Simulation summary

[HSE06 hybrid DFT] O_i in a-Ga-Zn-O (Ga:Zn = 1:2), site that relaxes to a peroxide ion in charge state 0, with one O bonded to two Ga at 1.94 and 1.94 Å and the second O to two Zn at 2.05 and 2.06 Å, E_F = E_CBM, μ referenced to ½O2 (remark: a learned potential made the glass; not checked against measurements, and a related check on crystals missed; one site in one model): charged-state formation energy (q = 0) = 1.05 eV
[r2SCAN ΔSCF] cubic Y2O3 (Ia-3), Si on Y's site next to Si on Y's site, charge +2, on the Y site with 6 O at 2.25 to 2.33 Å, atom: Si with 4 O at 1.66 to 1.69 Å, part of the defect (remark: such values missed their lab check; the frozen core may make Si's shifts 10 to 20% too large): Si 2p BE shift referenced to the silicon-on-yttrium defect with charge +1 = 0.00 eV, initial-state contribution to the Si 2p core-level shift relative to substitutional Si on the Y site in charge state +1 = -0.02 eV, final-state contribution to the Si 2p core-level shift relative to Si on the Y site in charge state +1 = 0.02 eV